{"compound": "(1-11)-oriented CuRuF6 surface", "space_group": "P-1", "system": "terminated by a half layer of F, with 2 F and CuRu beneath, from the bulk band edges", "method": "DFT-HSE06", "ionization energy [eV]": 8.45}
{"compound": "ordered Hf0.5Zr0.5O2", "space_group": "P21", "system": "point defect Y_Zr, at the chemical potential limit most favorable to the defect", "method": "r²SCAN with HSE06 band edges", "formation energy with Fermi level in mid gap [eV]": -0.32}
{"compound": "(11-1)-oriented Mn(H2PO4)2·2H2O surface", "space_group": "P21/c", "system": "H-terminated, with a half layer of O, O, H, P, H, H2O, O, a half layer of O, H, H, O, O and O beneath, from the bulk band edges", "method": "DFT-HSE06", "electron affinity [eV]": 0.82}
{"compound": "(10-1)-oriented Sr2SiTe2S2 surface", "space_group": "P21/m", "system": "Sr-terminated, with Te beneath", "method": "r²SCAN+rVV10", "outer atoms move out from slab middle (Sr) [Å]": -0.29}